Calculations on MgZrRhZn (F-43m, No. 216) with WC (remark: doubtful: it includes the strain energy of another functional's geometry) yield a formation energy of -0.47 eV/atom.

With DFT-LDA, we obtain for ZrNbMn2 (P4/mmm, No. 123) (remark: doubtful: it includes the strain energy of another functional's geometry) a formation energy of -0.09 eV/atom.

Calculations on Ti2TaNbC2 (P3m1, No. 156) with GGA-PBEsol yield a formation energy of -0.63 eV/atom.

Calculations on Pt5In2 (Cccm, No. 66) with r²SCAN yield a formation energy of -0.42 eV/atom.

With GGA-PBEsol, we obtain for Mg2Cd4S4TeSe (Cm, No. 8) a formation energy of -0.78 eV/atom.

With PET-OMAD-S (machine-learned potential), we obtain for Ga3AlP2NAs (Pm, No. 6) a formation energy of -0.32 eV/atom.

With GGA-PBEsol, we obtain for YNi2Cu4 (I4/mmm, No. 139) a formation energy of -0.17 eV/atom.

With HSE, we obtain for Au2GeSb (Pmmn, No. 59) (remark: doubtful: it includes the strain energy of another functional's geometry) a formation energy of 0.08 eV/atom.

With HSE, we obtain for Nb2VC2 (P4/mbm) a formation energy of -0.45 eV/atom.

With HSE, we obtain for Sc3C (R-3m, No. 166) (remark: doubtful: it includes the strain energy of another functional's geometry) a formation energy of -0.37 eV/atom.

As measured, PbTiO3 (macedonite, P4mm) has a formation enthalpy of -1198.7 kJ/mol (298.15 K). With SOGGA, we obtain for PbTiO3 (C2/m, No. 12) (remark: doubtful: it includes the strain energy of another functional's geometry) a formation energy of -2.30 eV/atom.

With HSE, we obtain for CsKPdH4 (I-4m2, No. 119) a formation energy of -0.34 eV/atom.

Calculations on Cd3Zn2S2Te3 (R3m, No. 160) with r2SCAN+D3(BJ)+SOC (remark: doubtful: it includes the strain energy of another functional's geometry) yield a formation energy of -0.59 eV/atom.

Calculations on Pb2ScBiO6 (R-3, No. 148) with GGA-PBEsol yield a formation energy of -1.70 eV/atom.

Calculations on NaTlO2 (I41/amd) with GGA-PBEsol yield a formation energy of -1.10 eV/atom.

With r2SCAN+SOC, we obtain for LaPdZn (Pnma, No. 62) (remark: doubtful: it includes the strain energy of another functional's geometry) a formation energy of -0.73 eV/atom.

Calculations on FeCo4Ni4 (I4/mmm, No. 139) with DFT-LDA (remark: doubtful: it includes the strain energy of another functional's geometry) yield a formation energy of 0.02 eV/atom.

Calculations on Ra2IBr7 (P1, No. 1) with PET-MAD-S 1.6 (machine-learned potential) yield a formation energy of -1.64 eV/atom.

Calculations on Sb2WO6 (C2/m, No. 12) with r²SCAN (remark: doubtful: it includes the strain energy of another functional's geometry) yield a formation energy of -1.75 eV/atom.

Calculations on Ta2Nb2As3P5 (P1, No. 1) with optB88-vdW (remark: doubtful: it includes the strain energy of another functional's geometry) yield a formation energy of -0.60 eV/atom.

Calculations on Cd3HgSe2S2 (Amm2) with PBEsol+D3 (remark: doubtful: it includes the strain energy of another functional's geometry) yield a formation energy of -0.49 eV/atom.

Calculations on Ba2Sn3O8 (C2/m, No. 12) with PBEsol+D3 yield a formation energy of -2.30 eV/atom.

Calculations on BaPd2Au (R-3m, No. 166) with SCAN+rVV10 (remark: doubtful: it includes the strain energy of another functional's geometry) yield a formation energy of -0.58 eV/atom.

Calculations on K2Cd2STeSe (Cm, No. 8) with GGA-PBEsol yield a formation energy of -0.81 eV/atom.